Formula & Case & Theory & Remark & Smallest eigenvalue of the static dielectric tensor & Intermediate principal component of the diagonalized static dielectric tensor & Maximum principal static relative permittivity \\
\hline
Ba-doped SrTiO$_3$ perovskite (1 Ba replacing Sr per 4 f.u.) & (110) film at 0% biaxial strain, space group Pm, pseudocubic axes a ≤ b, single domain at 0 K and fixed strain & DFT (PBEsol) & the same calculation in r2SCAN+rVV10 missed its lab check; functionals disagree over twofold along one direction; for one orientation of the dopants; the cell is polar, so this may be a frozen ferroelectric's response; omits the quantum motion that keeps real SrTiO3 non-polar & 95.7 & 208 & 227 \\
perovskite LaLuO3 & (001) film at +1% biaxial strain, space group P21/m, pseudocubic axes a ≤ b, single domain at 0 K and fixed strain & DFT-LDA & not checked against measurements & 25.1 & 30.1 & 35.9 \\
rutile-structured TiO$_2$ & (110) film clamped to the lattice of IrO2, space group Cmm2, the ideal rutile cell's axes a ≤ b, single domain at 0 K and fixed strain & DFT (PBEsol) & the same calculation in r2SCAN+rVV10 missed its lab check; the cell is polar, so this may be a frozen ferroelectric's response; undoped rutile TiO2 comes out much too soft & 41.3 & 65.8 & 83.0 \\
Hf-doped SrTiO$_3$ perovskite (1 Hf replacing Ti per 4 f.u.) & single-domain (001) thin film, -1% in-plane biaxial strain, P1 structure, pseudocubic notation with a ≤ b, 0 K, strain held fixed & DFT-LDA & the same calculation in r2SCAN+rVV10 missed its lab check; functionals give different space groups; for one orientation of the dopants; the cell is polar, so this may be a frozen ferroelectric's response; omits the quantum motion that keeps real SrTiO3 non-polar & 48.1 & 191 & 203 \\